{"compound": "Zr₃Au₆Fe₂Co intermetallic", "space_group": "C2/m, monoclinic", "method": "PET-OMat-S (machine-learned potential)", "lowest optical phonon at the zone centre (negative if imaginary) [cm⁻¹]": 34.62}
{"compound": "TaCuAl", "space_group": "Imma", "method": "EAM (force field)", "remark": "doubtful: it relaxed to a cell whose proportions differ from the given one's by over 8%", "lowest optical phonon at the zone centre (negative if imaginary) [cm⁻¹]": -51.04}
{"compound": "ZrGa₂ intermetallic", "space_group": "P6/mmm, hexagonal", "system": "[0001]–[112̄0] shear strain: +4.5%", "method": "GGA-PBEsol", "lowest optical phonon at the zone centre (negative if imaginary) [cm⁻¹]": 21.12}
{"compound": "ordered Si₀.₅Ge₀.₅", "space_group": "P3m1, trigonal", "system": "under 3 GPa", "method": "Tersoff (force field)", "lowest optical phonon at the zone centre (negative if imaginary) [cm⁻¹]": 71.84}
{"compound": "Cs₂TiF₄Cl₂", "space_group": "C2/m, monoclinic", "method": "HSE", "lowest optical phonon at the zone centre (negative if imaginary) [cm⁻¹]": 35.96}
{"compound": "ScPt₂Zn intermetallic", "space_group": "I4/mmm, tetragonal", "system": "-2.25% strain along [100], no Poisson relaxation", "method": "GGA-PBEsol", "lowest optical phonon at the zone centre (negative if imaginary) [cm⁻¹]": 108.7}
{"compound": "γ-GeTe", "system": "biaxial ε∥ = +2%, (001) plane", "method": "r²SCAN+rVV10", "lowest optical phonon at the zone centre (negative if imaginary) [cm⁻¹]": 14.02}
{"compound": "Heusler Co₂FeSn", "method": "PET-OMat-S (machine-learned potential)", "lowest optical phonon at the zone centre (negative if imaginary) [cm⁻¹]": 173.4}
{"compound": "Pt₃Cu₂ intermetallic", "space_group": "R3̄m, rhombohedral", "system": "under 16 GPa", "method": "PET-OMat-S (machine-learned potential)", "lowest optical phonon at the zone centre (negative if imaginary) [cm⁻¹]": 50.78}
{"compound": "CdMgSSe", "space_group": "Pmm2", "method": "r²SCAN", "lowest optical phonon at the zone centre (negative if imaginary) [cm⁻¹]": 66.86, "mean electronic relative permittivity": 4.858, "mean lattice thermal conductivity at 300 K [W/(m K)]": 9.397, "mean lattice thermal conductivity at 300 K with a single isotope of each element [W/(m K)]": 9.765, "long-wavelength refractive index (mean over directions)": 2.204}
{"compound": "Cd₃Hg₂S₄Te", "space_group": "Imm2, orthorhombic", "system": "biaxial ε∥ = -1.5%, (100) plane", "method": "GGA-PBEsol", "lowest optical phonon at the zone centre (negative if imaginary) [cm⁻¹]": 16.53}
{"compound": "BaCuSn₃ intermetallic", "space_group": "I4mm, tetragonal", "system": "(100) plane strained biaxially by +1%, remaining dimensions unchanged", "method": "r²SCAN", "lowest optical phonon at the zone centre (negative if imaginary) [cm⁻¹]": 65.18}
{"compound": "Lu2CuAl3", "space_group": "Cm", "method": "GGA-PBEsol", "lowest optical phonon at the zone centre (negative if imaginary) [cm⁻¹]": 60.23, "electron-phonon coupling constant λ": 0.455, "electrons' mean free path at 300 K [nm]": 4.436}
{"compound": "Ni₂AgAl₃ intermetallic", "space_group": "Cmmm, orthorhombic", "method": "HSE", "lowest optical phonon at the zone centre (negative if imaginary) [cm⁻¹]": 67.89}
{"compound": "Au₄AgIn intermetallic", "space_group": "C2/m, monoclinic", "method": "HSE", "lowest optical phonon at the zone centre (negative if imaginary) [cm⁻¹]": 40.99}
{"compound": "ZrSnPtSe₆ (zirconium tin platinum selenide)", "space_group": "Cm, monoclinic", "method": "r²SCAN+D3(BJ)", "lowest optical phonon at the zone centre (negative if imaginary) [cm⁻¹]": 52.47}
{"compound": "Zn₃AsCl₂I", "space_group": "Pm, monoclinic", "method": "GGA-PBEsol", "lowest optical phonon at the zone centre (negative if imaginary) [cm⁻¹]": 42.04}
{"compound": "Ti₃Mo₂Si₂C₇", "space_group": "R3m, rhombohedral", "method": "r²SCAN", "lowest optical phonon at the zone centre (negative if imaginary) [cm⁻¹]": 44.66}
{"compound": "Sc2InAlN4", "space_group": "P3m1", "method": "r²SCAN", "lowest optical phonon at the zone centre (negative if imaginary) [cm⁻¹]": 86.46}
{"compound": "MgBeZn₂S₄ (magnesium beryllium zinc sulfide)", "space_group": "P3m1, trigonal", "method": "r²SCAN", "lowest optical phonon at the zone centre (negative if imaginary) [cm⁻¹]": 59.00, "mean electronic relative permittivity": 4.831, "long-wavelength refractive index (mean over directions)": 2.198, "birefringence (extraordinary less ordinary index)": 0.014}
{"compound": "Sn₃Ge₄C", "space_group": "P3m1, trigonal", "system": "-1% axial strain in the [0001] direction", "method": "GGA-PBEsol", "lowest optical phonon at the zone centre (negative if imaginary) [cm⁻¹]": 28.72}
{"compound": "RuAl2", "space_group": "I4/mmm", "system": "+0.75% uniaxial strain along [001]", "method": "N12", "lowest optical phonon at the zone centre (negative if imaginary) [cm⁻¹]": 232.1}
{"compound": "BaTaN₂ (barium tantalum nitride)", "space_group": "R3̄m, rhombohedral", "method": "BEEF-vdW", "lowest optical phonon at the zone centre (negative if imaginary) [cm⁻¹]": 40.41}
{"compound": "Li₂MgSnSe₄ (lithium magnesium tin selenide)", "space_group": "I4̄, tetragonal", "method": "r²SCAN", "lowest optical phonon at the zone centre (negative if imaginary) [cm⁻¹]": 70.27}